Computed values

formula & space group & case & method & remark & result \\
\hline
α-Al2O3 & R-3c & C on Al's site next to C on Al's site, charge +2, atom: Al with 6 O at 1.79 to 2.26 Å, 3.1 Å from the defect & DFT-r2SCAN & - & ground-state q_Bader(Al) 2.50 e; change in Al Bader charge relative to the perfect crystal -0.01 e \\
clean NiAl(110) slab & - & surface Al atom (bonded to 6 Ni and 2 Al, and to F of the adsorbate; 0.2 Å above the adsorbate-free surface's top heavy atom) beside reacted CF3 (split into CF2 (on Ni) and F (on Al)), coverage 1.08 per nm² & r2SCAN on r2SCAN+rVV10 geometries & other products may be lower & Bader atomic charge q(Al) in the electronic ground state 1.92 e; Bader charge on core-ionised Al, counting the hole's positive charge 0.74 e \\
clean RuAl(110) slab & - & surface Al atom (bonded to 6 Ru and 4 Al, and to Ru of the adsorbate; level with the adsorbate-free surface's top heavy atom; one of 2 alike) beside reacted RuCp2 (split into C10H9Ru (on Al and Ru) and H (on Ru)), coverage 1.00 per nm² & r2SCAN on r2SCAN+rVV10 geometries & other products may be lower & Bader atomic charge q(Al) in the electronic ground state 1.91 e; Bader charge on core-ionised Al, counting the hole's positive charge 0.46 e; max–min spread in initial-state Al 2p3/2 chemical shifts among like atoms 0.20 eV \\
clean Mo(110) surface & - & Al atom (bonded to O and 2 C, and to 2 Mo of the surface) of intact adsorbed AlMe2(OiPr), coverage 0.89 per nm² & r2SCAN on r2SCAN+rVV10 geometries & at best metastable, as a reacted form is lower & Bader atomic charge q(Al) in the electronic ground state 2.12 e; Bader charge on core-ionised Al, counting the hole's positive charge 1.50 e; adsorbate Bader electron gain in the core-hole state (overstates charge transfer) 1.34 \\
wurtzite AlN & P63mc & S on N's site next to a vacancy of N, charge 0, atom: Al with 2 N at 1.89 to 1.90 Å, 1 S at 2.31 Å and 1 Al at 2.54 Å, 1.7 Å from the defect & DFT-r2SCAN & - & ground-state q_Bader(Al) 1.02 e; change in Al Bader charge relative to the perfect crystal -1.38 e \\
bare Al(111) & - & surface Al atom (bonded to 8 Al, and to O of the adsorbate; 0.3 Å above the adsorbate-free surface's top heavy atom) beside intact adsorbed acetylacetone (enol), coverage 0.91 per nm² & r2SCAN on r2SCAN+rVV10 geometries & - & Bader atomic charge q(Al) in the electronic ground state 0.77 e; Bader charge on core-ionised Al, counting the hole's positive charge -0.45 e \\
trigonal niobium subnitride (Nb2N) & P-31m & substitutional Al on the Nb site & DFT-r2SCAN & - & net Bader charge of aluminum 1.22 e; μ(Al) 0.0 Bohr magnetons; defect relaxation volume -2.3 Å^3; minimum Al-N distance 2.17 Å \\
Si(100)-(2×1) with every dimer capped by one OH and one H, the OH groups aligned on one side of the row & - & Al atom (bonded to 3 C, and to O of the surface) of intact adsorbed AlMe3, coverage 0.85 per nm² & r2SCAN on r2SCAN+rVV10 geometries & at best metastable, as a reacted form is lower & Bader atomic charge q(Al) in the electronic ground state 2.32 e; Bader charge on core-ionised Al, counting the hole's positive charge 2.42 e; adsorbate Bader electron gain in the core-hole state (overstates charge transfer) 0.14 \\
baddeleyite-type hafnium dioxide & - & O-site vacancy complexed with substitutional Al on the Hf site, charge -1, on the O site with 4 Hf at 2.14 to 2.25 Å, atom: Al with 5 O at 1.85 to 2.05 Å, part of the defect & DFT-r2SCAN & the vacancy's electrons may be shared out unevenly & ground-state q_Bader(Al) 2.48 e \\
aluminum interstitial in amorphous ZrSiO4 & - & charge +1, mean over cells & DFT-r2SCAN & a learned potential made the glass; charge or spin leaves the guest in some cells & QTAIM charge of Al at the transition state of migration 1.84 e; M_tot at the migration TS 0 Bohr magnetons; minimum Al–neighbour separation at the saddle point of the migration path 1.96 Å; saddle-point strain energy of the amorphous network during migration 5.33 eV \\
α-cristobalite SiO2(101) surface with 4.9 single silanol groups per nm² & - & Al atom (in C3H9Al; bonded to 3 C, and to O of the surface) of the adsorbed product of the step O-SiMe3* + Al2Me6 → O-Al2Me5* + SiMe4 (earlier: SiMe3(NMe2) binds at O-H and loses NMe2 as HNMe2), coverage 0.61 per nm² & r2SCAN on r2SCAN+rVV10 geometries & the product may have lower forms & Bader atomic charge q(Al) in the electronic ground state 2.31 e; Bader charge on core-ionised Al, counting the hole's positive charge 2.40 e; adsorbate Bader electron gain in the core-hole state (overstates charge transfer) 0.13 \\
cubic germanium (Ge) & Fd-3m & Ge-site Al at the (111) ISF, charge -1 & r2SCAN (VASP) & - & Bader charge of Al at the site nearest the fault plane 1.8 e; d_min(Al–Ge) at the site closest to the fault plane 2.456 Å; off-center displacement of Al at the site closest to the fault plane 0.00 Å; Bader charge of Al far from the fault 1.8 e; shortest Al–Ge bond length far from the fault 2.451 Å; off-center displacement of Al far from the fault 0.00 Å \\
HfZrO4 & Pc & Al on Zr's site next to C on O's site, polar orthorhombic phase, Hf and Zr in alternate (001) planes, charge +3, on the O site with 2 Zr at 2.04 to 2.16 Å and 1 Hf at 2.13 Å, atom: Al with 5 O at 1.80 to 2.33 Å, 1 C at 1.96 Å, 1 Hf at 2.89 Å and 1 Zr at 2.89 Å, part of the defect & DFT-r2SCAN & - & ground-state q_Bader(Al) 2.47 e \\